Computed values

GGA-PBE run on InScY2N4 (Cm, no. 8), uniaxial strain ∥ [100]: -0.75% finished: electron band mass = 0.38 mₑ
PBE+D3(BJ) run on Mo4Se4TeS3 (Cm, no. 8), uniaxial strain ∥ [100]: +3% finished: electron band mass = 0.60 mₑ
GGA-PBEsol run on SnBaS3 (P6_3/mmc, no. 194) (remark: doubtful: the gap is so narrow that the bands may be inverted) finished: electron band mass = 0.43 mₑ
GGA-PBE run on Zr3HfS8 (I-42m, no. 121) finished: electron band mass = 0.28 mₑ
GGA-PBEsol run on SnHf2S3Se3, nanosheet, in-plane εxx = εyy = -3% (remark: doubtful: the gap is so narrow that the bands may be inverted) finished: electron band mass = 0.33 mₑ
LAK run on HfZrSi2O8 (P2) finished: electron band mass = 1.64 mₑ
TASK run on LaSi2NbO8 (I-4m2, no. 119), same cell size and shape as YSi2NbO8 (remark: doubtful) finished: electron band mass = 3.95 mₑ
PBE+D3 run on 8H-SiC (P63mc), +0.8% biaxial strain in the (0001) plane finished: electron band mass = 0.38 mₑ; vs measured: unstrained SiC (phase not stated): electron mass = 0.6 m_e
GFN1-xTB (tight binding) run on rock-salt AgCl finished: electron band mass = 0.74 mₑ; vs measured: electron mass = 0.431 m_e (polaron mass, cyclotron resonance)
GGA-PBE run on ZnSeO4 (P2/c, no. 13) finished: electron band mass = 0.22 mₑ
rSCAN run on rock-salt LiCl (Fm-3m, no. 225), (110) in-plane biaxial strain of +2.4% finished: electron band mass = 0.47 mₑ
RPBE run on Li2Na3Ag3Se4 (Cm) finished: electron band mass = 0.21 mₑ